{"formula": "triclinic C14H28CoN2O12", "sg": "P-1, #2", "case": "(101) surface, terminated by H (out of 3 H), with H (out of C2H), O (out of C2O), H3O2 (out of H5NO2) and HO beneath, from the bulk band edges", "xc": "HSE06", "EA [eV]": 3.55}
{"formula": "monoclinic DyMoO4Cl", "sg": "C2/m, #12", "case": "Mo-on-Dy antisite", "xc": "r2SCAN with HSE06 band edges", "remark": "4f levels left out", "(+3/+2) thermodynamic transition level above the valence band edge [eV]": 0.58, "(+3/+2) thermodynamic transition level below the conduction band edge [eV]": 3.22, "(+2/+1) thermodynamic transition level above the valence band edge [eV]": 1.34, "(+2/+1) thermodynamic transition level below the conduction band edge [eV]": 2.46, "(+1/0) thermodynamic transition level above the valence band edge [eV]": 1.72, "donor ionization energy (+1/0) [eV]": 2.08}
{"formula": "triclinic K3Ge(OH)S3·H2O", "sg": "P-1, #2", "case": "small electron polaron", "xc": "r2SCAN", "self-trapping energy EST [eV]": 0.70, "energy level below the conduction band minimum [eV]": 2.33, "strain energy of the distorted lattice [eV]": 1.63}
{"formula": "B3 AlAs", "case": "H at an interstitial site, at the allowed chemical potentials that minimize its formation energy", "xc": "r2SCAN with HSE06 band edges", "defect formation energy of the +1 charge state for EF at the valence band edge [eV]": 1.11, "defect formation energy of the -1 charge state for EF at the valence band edge [eV]": 3.17}